Simulation summary

Compound	Symmetry	Functional	Elastic stiffness c44 [GPa]	Voigt-Reuss-Hill Poisson ratio ν$_{VRH}$	Aggregate compressional wave velocity V$_{P}$ [km/s]	v$_{t}$ (polycrystal) [km/s]	Θ$_{D}$ (elastic) [K]
Mg$_{2}$ZrRh$_{4}$Ge	P4/mmm	SevenNet-0 (machine-learned potential)	49.56	0.380	5.076	2.235	301.1